Simulation summary

Q: What does DFT (r2SCAN) give for monoclinic Ba2S4Si (P21/m)?
A: The average volume per atom is 27.3 Å³/atom.

Q: What does PET-OMAD-S (machine-learned potential) give for Zn4SnSiGe2P8 (Cm)?
A: The average volume per atom is 20.2 Å³/atom.

Q: What does EAM (force field) give for trigonal CoFe2 (P-3m1)?
A: The average volume per atom is 11.5 Å³/atom.

Q: What does PET-MAD-S 1.6+D3(BJ) (machine-learned potential) give for Hf2Sn3S9Se (Cm)?
A: The average volume per atom is 23.1 Å³/atom.

Q: What does MACE-MPA-0 (machine-learned potential) give for orthorhombic BaO4PbV (Cmcm)?
A: The average volume per atom is 15.2 Å³/atom.

Task: estimate the PET-MAD-S 1.6 (machine-learned potential) result for orthorhombic As2STi5 (Pbam).
Answer: average volume per atom 15.6 Å³/atom

Q: What does DFT (PBEsol) give for orthorhombic BrClPb (Pnma)?
A: The average volume per atom is 26.6 Å³/atom.

Q: What does DFT (r2SCAN) give for hexagonal AlIrLa (P-62m)?
A: The average volume per atom is 20.9 Å³/atom.

Task: estimate the DFT (PBEsol) result for monoclinic Ge7Ni2Os2SiY4 (Cm).
Answer: average volume per atom 18.0 Å³/atom

Task: estimate the AM05 result for rhombohedral CsF12KOs2 (R-3m).
Answer: average volume per atom 18.4 Å³/atom

Task: estimate the r2SCAN+D3(BJ) result for monoclinic ReS5SeTa2 (Cm).
Answer: average volume per atom 19.0 Å³/atom

Q: What does PET-OMAD-S (machine-learned potential) give for monoclinic Al4CuPt (C2/m)?
A: The average volume per atom is 16.4 Å³/atom.

Q: What does DFT (r2SCAN) give for rhombohedral BO3Tl (R-3c)?
A: The average volume per atom is 11.6 Å³/atom.

Task: estimate the PBE0+SOC result for tetragonal In2SSi (P-4m2).
Answer: average volume per atom 27.1 Å³/atom

Task: estimate the SevenNet-0 (machine-learned potential) result for orthorhombic BiCa2O7Sb (Imma).
Answer: average volume per atom 14.0 Å³/atom

Q: What does DFT (PBEsol) give for hexagonal Hf5Te6Ti (P-62m)?
A: The average volume per atom is 22.4 Å³/atom.

Task: estimate the DFT (r2SCAN) result for orthorhombic C6HfTa6V2 (Immm).
Answer: average volume per atom 12.6 Å³/atom

Task: estimate the DFT (PBEsol) result for Fe8Co (I4/mmm).
Answer: average volume per atom 10.9 Å³/atom

Q: What does DFT (r2SCAN) give for orthorhombic B4Nb2Sc (Immm)?
A: The average volume per atom is 10.7 Å³/atom.

Q: What does DFT (PBEsol) give for orthorhombic Rh5Ru3 (Pmm2)?
A: The average volume per atom is 13.4 Å³/atom.

Task: estimate the hybrid DFT (HSE06) result for orthorhombic Al2GaIn2N5 (F222).
Answer: average volume per atom 12.4 Å³/atom

Task: estimate the DFT (PBEsol) result for monoclinic Ga3In3Sr2Zn2 (C2).
Answer: average volume per atom 22.8 Å³/atom

Q: What does MACE-MPA-0 (machine-learned potential) give for monoclinic Cu2O6PbSr3 (C2)?
A: The average volume per atom is 15.1 Å³/atom.

Task: estimate the DFT (PBEsol) result for tetragonal AuGa2IrLa (P4/nmm).
Answer: average volume per atom 19.6 Å³/atom